Compound & Case & Theory & Remark & Ru 3d5/2 core-level shift with respect to the substrate line [eV] \\
\hline
clean RuAl(110) & surface Ru atom (bonded to H, 6 Al and 4 Ru, and to C and Pt of the adsorbate; 0.2 Å above the adsorbate-free surface's top heavy atom) beside intact adsorbed Pt(MeCp)Me3, coverage 1.00 per nm² & PBEsol ΔSCF on r2SCAN+rVV10 geometries & its lab check passed, but had no case like this; partly dissociated, with a bond stretched by over 18%; at best metastable, as a reacted form is lower & 0.43 \\